Calculated properties

Compound  Symmetry  System  Theory  Lowest Γ-point phonon frequency excluding acoustic modes (imaginary reported as negative) [cm⁻¹]
trigonal Rh₂In₃  P3̄m1  at p = 16 GPa  PET-OMat-S (machine-learned potential)  119.4
ScZr4Sn  Cmmm  -  GGA-PBEsol  101.8